Relaxed structures from a DFT study of SiH3Cl adsorbed on Si-terminated tetragonal WSi2(112) precovered with 9.6 Si per nm²

They can include metastable forms and reference structures, such as a clean host or a free molecule. Learned potentials proposed many of the starting structures, and made any amorphous part.

A slab (ClH3Si73W24), relaxed in rev-vdW-DF2 with the first 48 atoms held:
101
Lattice="12.8777 0 0 -3.2607 9.6582 0 0 0 27.5" pbc="T T F"
Si 3.079 3.092 6
Si 9.518 3.092 6
Si -0.154 6.311 6
Si 6.285 6.311 6
Si 3.051 9.531 6
Si 9.49 9.531 6
Si 5.51 2.3 6.67
Si 11.949 2.3 6.67
Si 2.276 5.519 6.67
Si 8.715 5.519 6.67
Si -0.957 8.739 6.67
Si 5.482 8.739 6.67
W 1.479 1.485 7.322
W 7.918 1.485 7.322
W 4.685 4.705 7.322
W 11.124 4.705 7.322
W 1.451 7.924 7.322
W 7.89 7.924 7.322
Si 3.887 0.671 7.973
Si 10.326 0.671 7.973
Si 0.654 3.89 7.973
Si 7.093 3.89 7.973
Si 3.86 7.109 7.973
Si 10.299 7.109 7.973
Si 3.085 3.098 8.643
Si 9.524 3.098 8.643
Si -0.148 6.317 8.643
Si 6.29 6.317 8.643
Si 3.057 9.537 8.643
Si 9.496 9.537 8.643
W 5.493 2.283 9.294
W 11.932 2.283 9.294
W 2.26 5.503 9.294
W 8.699 5.503 9.294
W -0.973 8.722 9.294
W 5.465 8.722 9.294
Si 1.462 1.468 9.946
Si 7.901 1.468 9.946
Si 4.668 4.688 9.946
Si 11.107 4.688 9.946
Si 1.435 7.907 9.946
Si 7.874 7.907 9.946
Si 3.893 0.676 10.616
Si 10.332 0.676 10.616
Si 0.66 3.896 10.616
Si 7.099 3.896 10.616
Si 3.866 7.115 10.616
Si 10.304 7.115 10.616
W 3.089 3.099 11.305
W 9.506 3.084 11.319
W -0.162 6.31 11.287
W 6.29 6.309 11.303
W 3.06 9.538 11.287
W 9.483 9.532 11.291
Si 5.479 2.311 11.937
Si 11.95 2.279 11.946
Si 2.268 5.509 11.904
Si 8.703 5.51 11.919
Si -0.976 8.732 11.909
Si 5.481 8.718 11.919
Si 7.906 1.474 12.615
Si 7.9 7.917 12.639
Si 1.477 1.473 12.656
Si 4.649 4.707 12.657
Si 11.1 4.696 12.699
Si 1.435 7.897 12.652
W 3.915 0.665 13.168
W 0.696 3.925 13.174
W 3.849 7.141 13.199
W 10.334 7.113 13.225
W 10.326 0.687 13.296
W 7.08 3.933 13.276
Si 9.362 3.046 13.928
Si 2.962 3.073 13.909
Si -0.157 6.267 13.885
Si 6.295 6.329 13.889
Si 2.96 9.444 13.882
Si 9.525 9.517 13.858
Si 5.762 2.064 14.51
Si 11.609 2.868 14.536
Si 5.293 8.974 14.476
Si 8.791 5.561 14.645
Si 2.253 5.663 14.608
Si -0.581 8.567 14.558
Si 3.625 1.43 15.67
Si 0.694 3.265 15.733
Si 6.163 4.569 15.689
Si 4.714 6.881 15.747
Si 9.944 7.774 15.673
Si 7.937 9.635 15.729
Si 0.584 0.866 16.004
Si 3.86 3.825 16.074
Si 7.179 7.355 16.105
H 2.627 9.095 16.631
Si 2.008 5.07 16.943
Si -0.938 9.16 16.891
Si 8.157 5.392 16.983
Cl 7.99 1.312 17.362
Si 6.414 0.052 17.89
H 5.375 0.886 18.55
H 3.688 8.668 18.804

A slab (ClH3Si73W24), relaxed in rev-vdW-DF2 with the first 48 atoms held:
101
Lattice="12.8777 0 0 -3.2607 9.6582 0 0 0 27.5" pbc="T T F"
Si 3.079 3.092 6
Si 9.518 3.092 6
Si -0.154 6.311 6
Si 6.285 6.311 6
Si 3.051 9.531 6
Si 9.49 9.531 6
Si 5.51 2.3 6.67
Si 11.949 2.3 6.67
Si 2.276 5.519 6.67
Si 8.715 5.519 6.67
Si -0.957 8.739 6.67
Si 5.482 8.739 6.67
W 1.479 1.485 7.322
W 7.918 1.485 7.322
W 4.685 4.705 7.322
W 11.124 4.705 7.322
W 1.451 7.924 7.322
W 7.89 7.924 7.322
Si 3.887 0.671 7.973
Si 10.326 0.671 7.973
Si 0.654 3.89 7.973
Si 7.093 3.89 7.973
Si 3.86 7.109 7.973
Si 10.299 7.109 7.973
Si 3.085 3.098 8.643
Si 9.524 3.098 8.643
Si -0.148 6.317 8.643
Si 6.29 6.317 8.643
Si 3.057 9.537 8.643
Si 9.496 9.537 8.643
W 5.493 2.283 9.294
W 11.932 2.283 9.294
W 2.26 5.503 9.294
W 8.699 5.503 9.294
W -0.973 8.722 9.294
W 5.465 8.722 9.294
Si 1.462 1.468 9.946
Si 7.901 1.468 9.946
Si 4.668 4.688 9.946
Si 11.107 4.688 9.946
Si 1.435 7.907 9.946
Si 7.874 7.907 9.946
Si 3.893 0.676 10.616
Si 10.332 0.676 10.616
Si 0.66 3.896 10.616
Si 7.099 3.896 10.616
Si 3.866 7.115 10.616
Si 10.304 7.115 10.616
W 3.089 3.099 11.305
W 9.507 3.083 11.318
W -0.162 6.31 11.287
W 6.29 6.309 11.303
W 3.06 9.538 11.287
W 9.483 9.532 11.291
Si 5.479 2.311 11.937
Si 11.95 2.279 11.946
Si 2.268 5.509 11.904
Si 8.703 5.51 11.919
Si -0.975 8.732 11.909
Si 5.481 8.718 11.92
Si 7.906 1.474 12.614
Si 7.901 7.917 12.639
Si 1.477 1.473 12.655
Si 4.649 4.707 12.658
Si 11.101 4.695 12.699
Si 1.435 7.897 12.652
W 3.916 0.665 13.168
W 0.696 3.925 13.174
W 3.849 7.141 13.199
W 10.334 7.113 13.225
W 10.326 0.687 13.296
W 7.08 3.933 13.276
Si 9.363 3.046 13.928
Si 2.962 3.072 13.91
Si -0.157 6.266 13.885
Si 6.296 6.329 13.889
Si 2.961 9.445 13.882
Si 9.525 9.517 13.858
Si 5.762 2.064 14.509
Si 11.609 2.867 14.537
Si 5.292 8.975 14.477
Si 8.792 5.561 14.645
Si 2.253 5.663 14.609
Si -0.581 8.567 14.557
Si 3.625 1.429 15.671
Si 0.696 3.263 15.732
Si 6.164 4.571 15.69
Si 4.715 6.882 15.746
Si 9.944 7.774 15.673
Si 7.936 9.634 15.728
Si 0.584 0.864 16.004
Si 3.862 3.824 16.075
Si 7.181 7.354 16.106
H 2.638 9.105 16.626
Si 2.009 5.067 16.942
Si -0.938 9.159 16.892
Si 8.161 5.391 16.982
Cl 7.984 1.343 17.354
Si 6.43 0.056 17.885
H 5.386 0.871 18.561
H 3.728 8.671 18.783

A slab (ClH3Si73W24), relaxed in rev-vdW-DF2 with the first 48 atoms held:
101
Lattice="12.8777 0 0 -3.2607 9.6582 0 0 0 27.5" pbc="T T F"
Si 3.079 3.092 6
Si 9.518 3.092 6
Si -0.154 6.311 6
Si 6.285 6.311 6
Si 3.051 9.531 6
Si 9.49 9.531 6
Si 5.51 2.3 6.67
Si 11.949 2.3 6.67
Si 2.276 5.519 6.67
Si 8.715 5.519 6.67
Si -0.957 8.739 6.67
Si 5.482 8.739 6.67
W 1.479 1.485 7.322
W 7.918 1.485 7.322
W 4.685 4.705 7.322
W 11.124 4.705 7.322
W 1.451 7.924 7.322
W 7.89 7.924 7.322
Si 3.887 0.671 7.973
Si 10.326 0.671 7.973
Si 0.654 3.89 7.973
Si 7.093 3.89 7.973
Si 3.86 7.109 7.973
Si 10.299 7.109 7.973
Si 3.085 3.098 8.643
Si 9.524 3.098 8.643
Si -0.148 6.317 8.643
Si 6.29 6.317 8.643
Si 3.057 9.537 8.643
Si 9.496 9.537 8.643
W 5.493 2.283 9.294
W 11.932 2.283 9.294
W 2.26 5.503 9.294
W 8.699 5.503 9.294
W -0.973 8.722 9.294
W 5.465 8.722 9.294
Si 1.462 1.468 9.946
Si 7.901 1.468 9.946
Si 4.668 4.688 9.946
Si 11.107 4.688 9.946
Si 1.435 7.907 9.946
Si 7.874 7.907 9.946
Si 3.893 0.676 10.616
Si 10.332 0.676 10.616
Si 0.66 3.896 10.616
Si 7.099 3.896 10.616
Si 3.866 7.115 10.616
Si 10.304 7.115 10.616
W 3.09 3.099 11.304
W 9.508 3.083 11.318
W -0.162 6.31 11.288
W 6.289 6.31 11.302
W 3.06 9.536 11.29
W 9.483 9.532 11.29
Si 5.479 2.31 11.935
Si 11.95 2.278 11.944
Si 2.268 5.508 11.905
Si 8.702 5.51 11.917
Si -0.976 8.731 11.911
Si 5.48 8.718 11.919
Si 7.906 1.475 12.616
Si 7.9 7.918 12.637
Si 1.476 1.472 12.653
Si 4.65 4.705 12.654
Si 11.101 4.695 12.698
Si 1.436 7.899 12.656
W 3.915 0.665 13.173
W 0.695 3.925 13.173
W 3.849 7.141 13.205
W 10.331 7.113 13.227
W 10.327 0.687 13.296
W 7.082 3.933 13.266
Si 2.958 3.067 13.911
Si 9.367 3.051 13.927
Si -0.159 6.268 13.886
Si 6.296 6.326 13.886
Si 2.962 9.446 13.891
Si 9.522 9.515 13.858
Si 5.756 2.07 14.505
Si 11.616 2.854 14.534
Si 5.301 8.959 14.474
Si 8.802 5.547 14.636
Si 2.246 5.662 14.608
Si -0.585 8.568 14.563
Si 3.62 1.418 15.675
Si 0.704 3.259 15.73
Si 6.16 4.58 15.671
Si 4.702 6.858 15.746
Si 9.936 7.766 15.679
Si 7.938 9.629 15.737
Si 0.593 0.859 15.998
Si 3.864 3.815 16.071
Si 7.157 7.357 16.109
H 8.104 1.656 16.486
Si 2.017 5.066 16.943
Si -0.934 9.156 16.899
Si 8.155 5.398 16.971
Cl 2.975 9.316 17.505
Si 7.449 1.331 17.79
H 6.572 2.443 18.243
H 8.465 0.978 18.815
